{"compound": "amorphous HfSiO4 network", "system": "one Ar atom, at the bottleneck of one simulation cell, within a ring of 3 Hf, 4 Si and 7 O, centered 1.96 Å from the nearest atom of the unperturbed glass, shortest contact Ar···O 2.47 Å", "method": "PBE0-D3(BJ) on r2SCAN+rVV10 geometries", "remark": "not checked against measurements; a learned potential made the glass; bonds of the glass change", "energy barrier for permeation from the gas phase to the highest saddle point on the most favourable path through the glass [eV]": 2.11, "diffusion activation energy E_D (maximum along the most favourable pathway through the glass, measured from the most stable site) [eV]": 2.02}
{"compound": "decomposition of surface-bound CH2C(C)CH to surface-bound CHC(C)CH and hydrogen adatom on Mo(111)", "method": "harmonic transition-state theory on r2SCAN+rVV10//rev-vdW-DF2", "remark": "the same calculation in rev-vdW-DF2 missed its lab check on barriers", "log10 of the forward rate constant in s⁻¹ at 200 °C": 5.3, "log10 of the forward rate constant in s⁻¹ at 300 °C": 6.6, "log10 of the forward rate constant in s⁻¹ at 400 °C": 7.6, "log10 k_b (s⁻¹ per site, unit coverages) at 300 °C": 3.8}